DFT (r2SCAN) gives a Ga atom (bonded to 4 O; 2.67 Å from the defect) at interstitial H (charge -1; as a hydroxyl; nearest metals Ga at 2.3 Å, Zn at 2.6 Å, Ga at 2.7 Å, Ga at 3.0 Å and In at 3.6 Å) in amorphous InGaZnO4 of low density (5.24 g/cm³) (remark: such values missed their lab check; a learned potential made the glass; metals trap two of the electrons, and in HSE06 such forms are almost never as stable as charge +1) a ⁷¹Ga NMR quadrupolar coupling parameter C_Q of -25.5 MHz and an asymmetry ηQ of the quadrupole coupling tensor of 0.69.
DFT (r2SCAN) predicts that a Ga atom (bonded to 4 O at 1.78 to 1.87 Å) in Ga2O3 (amorphous) (quenched, defect-free, sample ID 4) (remark: such values missed their lab check; a learned potential made the glass) has a ⁷¹Ga NMR quadrupolar coupling parameter C_Q of -19.1 MHz and an asymmetry ηQ of the quadrupole coupling tensor of 0.37.
LAK on r²SCAN geometries predicts that a Ga atom (bonded to 5 O; 2.56 Å from the defect) at interstitial H (charge +1; as a hydroxyl; nearest metals Ga at 2.5 Å, Ga at 2.5 Å, Zn at 2.5 Å, Zn at 2.5 Å and Ga at 2.6 Å) in non-crystalline Ga-Zn oxide of metal composition Ga:Zn = 5:1 (remark: such values missed their lab check; a learned potential made the glass; includes a lasting rearrangement of the glass) has a ⁷¹Ga NMR quadrupolar coupling parameter C_Q of -17.9 MHz.
DFT (r2SCAN) gives a Ga atom (bonded to 5 O; 3.15 Å from the defect) at an O vacancy holding one H (charge -1; as H on metal; the missing O was bonded to 3 Ga; nearest metals Ga at 1.4 Å, Zn at 2.0 Å, Ga at 2.3 Å, Zn at 3.0 Å and Ga at 3.2 Å) in amorphous 1:2:1 indium-gallium-zinc oxide (remark: such values missed their lab check; a learned potential made the glass; metals trap two of the electrons, and in HSE06 such forms are almost never as stable as charge +1) a ⁷¹Ga NMR quadrupolar coupling parameter C_Q of 26.7 MHz and an asymmetry ηQ of the quadrupole coupling tensor of 0.20.
HSE06 on r²SCAN geometries gives a Ga atom (bonded to 5 O; 3.93 Å from the defect) at interstitial H (charge -1; as H on metal; nearest metals In at 1.7 Å, Ga at 2.9 Å, In at 3.0 Å, In at 3.4 Å and In at 3.4 Å) in amorphous 3:1:2 indium-gallium-zinc oxide (remark: such values missed their lab check; a learned potential made the glass; usually not the lowest form at this charge) a ⁷¹Ga NMR quadrupolar coupling parameter C_Q of -15.4 MHz.